{"formula": "Ag_2 adsorbed on pristine CoSi2(111) with an outermost Si-Co-Si trilayer", "case": "most stable flat-lying geometry", "xc": "r²SCAN+rVV10", "smallest Ag-Ag separation within the cluster [angstrom]": 2.80, "nearest-neighbour distance to surface Si [angstrom]": 2.53, "overall charge state of the cluster from Bader charge analysis [e]": 0.10, "cluster-projected net spin moment, Hirshfeld scheme [μ_B]": 0.0, "adhesion energy relative to the free cluster frozen in its supported geometry (positive = bound) [eV]": 4.68}
{"formula": "gaseous CrOBr", "case": "name: bromooxochromium", "xc": "G0W0@ωB97X-D3(BJ)//ωB97X-D3(BJ)", "remark": "not checked against measurements", "ionisation energy of occupied level 1, counted from the highest, degenerate levels grouped [eV]": 9.5, "ionisation energy of occupied level 2, counted from the highest, degenerate levels grouped [eV]": 10.7, "ionisation energy of occupied level 3, counted from the highest, degenerate levels grouped [eV]": 10.8, "ionisation energy of occupied level 4, counted from the highest, degenerate levels grouped [eV]": 11.0, "ionisation energy of occupied level 5, counted from the highest, degenerate levels grouped [eV]": 11.5, "ionisation energy of occupied level 6, counted from the highest, degenerate levels grouped [eV]": 11.9}